First-principles data

Ta5Mo4 (P-3m1, No. 164) / BEEF-vdW / average DOS within approximately ±0.4 eV of the Fermi level 0.821 states/eV per atom
Y3Sb2Se (P-3m1, No. 164), P_Se, 1/4 substitution / DFT (r2SCAN) / average DOS within approximately ±0.4 eV of the Fermi level 0.256 states/eV per atom
Y3PSe2(10-10) slab (P-3m1, No. 164), film 13.8 angstroms in thickness / PET-OMat-S (machine-learned potential) / specific surface energy 0.99 J/m²
Cr4Fe(0 1 0) slab (C2/m, No. 12), film 8.0 angstroms in thickness / DFT (r2SCAN) (remark: doubtful) / vacuum work function 4.92 eV
NbN(1 1 0) slab (I4_1md, No. 109), film 4.1 angstroms in thickness / MACE-MPA-0+D3(BJ) (machine-learned potential) / specific surface energy 3.23 J/m²
Ba3Pb5 (Cmcm, No. 63), Ga_Pb (11-fold site), 1/20 substitution / DFT-PBEsol / ΔE_sub 0.28 eV
Cs2MoOBr5 (I4mm, No. 107), S_O, 1/4 substitution / DFT-PBEsol / ΔE_sub 2.35 eV
ScAlN2 (P3m1), (11-20) surface, 5.0 Å film / DFT (r2SCAN) / mean nearest-neighbour distance 1.912 angstrom / vertical distance between the film's topmost and bottommost nuclei 3.563 angstrom / shortest interatomic distance 1.803 angstrom
Mg3PtGa3Ge2(10-10) slab (P-62m, No. 189), film 11.7 angstroms in thickness / r²SCAN+D3(BJ) / vacuum work function 3.79 eV
SrBeSbH (P3m1) / PET-OMat-S (machine-learned potential) / incompressibility 50 GPa
Tl4CdHgSe4 (P2/m, No. 10) / GLLB-SC (remark: doubtful) / CBM effective mass 0.27 m_e
TiCu2Ag6 (Immm, No. 71) / DFT-PBEsol / average DOS within approximately ±0.4 eV of the Fermi level 0.705 states/eV per atom / spin polarisation in the vicinity of the Fermi level 11.13 % / largest atomic spin magnetic moment 0.502 Bohr magnetons / ΔH_mix relative to TiCu8 (I4/mmm) and TiAg8 (I4/mmm) 63.45 meV per atom
hexagonal close-packed Sn(11-20) slab, film 10.1 angstroms in thickness / HSE03+SOC (remark: doubtful: it includes the strain energy of another functional's geometry) / specific surface energy 0.41 J/m²; vs measured: Sn (I41/amd): mean surface energy = 0.685 J/m² (solid-vapour, at the melting point)
HfVF6 (Fm-3m, No. 225), Cl_F, 16.7% Cl doping / DFT-PBEsol (remark: doubtful) / computed largest energy gap near the Fermi level 3.576 eV
NbRuCu(1 1 0) slab (I4mm, No. 107), film 6.8 angstroms in thickness / HISS (remark: doubtful: it includes the strain energy of another functional's geometry) / specific surface energy 2.55 J/m²
D019 Co3Pt (P63/mmc), (0001) surface, 8.2 Å film / TASK / largest atomic spin magnetic moment 2.122 Bohr magnetons
YPtSn (P-62m), (10-10) surface, 12.9 Å film / DFT (r2SCAN) / mean nearest-neighbour distance 2.821 angstrom / vertical distance between the film's topmost and bottommost nuclei 11.33 angstrom / shortest interatomic distance 2.720 angstrom
HfAuAl (F-43m, No. 216) / M06-HF / computed largest energy gap near the Fermi level 5.239 eV / computed ε(lowest unoccupied) − ε(highest occupied) 5.239 eV
NiAu5(1 0 0) slab (C2/m, No. 12), film 17.5 angstroms in thickness / DFT (r2SCAN) / average DOS within approximately ±0.2 eV of the Fermi level 0.506 states/eV per atom
Hf2Zr4AgAu (P4/mmm, No. 123) / DFT-PBEsol / average DOS within approximately ±0.4 eV of the Fermi level 0.833 states/eV per atom / ΔH_mix relative to HfZr2Ag (P4/mmm) and HfZr2Au (P4/mmm) -2.743 meV per atom
Mg7TiH16 (Fm-3m, No. 225), neutral Mg_i, 24-atom simulation cell / DFT (r2SCAN) (remark: doubtful) / spin polarisation in the vicinity of the Fermi level -24.61 % / largest atomic spin magnetic moment 0.141 Bohr magnetons
PtCuAl(11-20) slab (P-3m1, No. 164), film 6.4 angstroms in thickness / rev-vdW-DF2 / vacuum work function 5.02 eV
CsIBr2(11-20) slab (R-3m, No. 166), film 16.1 angstroms in thickness / vdW-DF3-opt1 / ionisation energy 5.86 eV
Ti2Ir6B (Fm-3m, No. 225), neutral v_Ir, 36-atom host supercell, chemical potentials taken from the elemental phases / DFT-PBEsol (remark: doubtful) / E_form 2.21 eV
CaNb3O8 (Cm, No. 8) / MACE-MPA-0 (machine-learned potential) / formation energy per atom -2.82 eV atom⁻¹
CaCuAl, (100)-oriented slab, ~14 Å thick, indexed on the ordered crystal's axes, outermost Cu replaced by Ag / hybrid DFT (HSE06) / vacuum work function 3.88 eV
Ba2SrAl2As4 (P-1, No. 2), neutral v_As (7-fold site), 36-atom simulation cell / DFT (r2SCAN) (remark: doubtful: the result may have an error that comes from the set-up or the analysis) / avg. 1NN radial relaxation around the defect (+ outward, − inward) -0.100 angstrom
SrMg9Y2 (R-3m, No. 166), neutral v_Sr, 48-atom simulation cell / DFT (LDA) / average DOS within approximately ±0.4 eV of the Fermi level 0.876 states/eV per atom
CsP2H3O6 (P-1, No. 2), Si_P (site 2 of 2), 1/4 substitution / hybrid DFT (HSE06) / computed largest energy gap near the Fermi level 4.251 eV / computed ε(lowest unoccupied) − ε(highest occupied) 2.207 eV / total magnetic moment per cell 1 Bohr magnetons / largest atomic spin magnetic moment 0.110 Bohr magnetons
Hf2ZrTaS8 (C2/m, No. 12), two-dimensional crystal, 1L nanosheet / rVV10 / computed energy band gap 0.00 eV
CuAsSe2, (100)-oriented slab, ~8 Å thick, indexed on the ordered crystal's axes, outermost As replaced by Bi / DFT (LDA) / conduction band minimum below the vacuum level 4.29 eV
Ga3Al2P5 (C2), Sn substituting for P (site 3 of 3), 1 in 15 / DFT-PBEsol / ΔE_sub 2.44 eV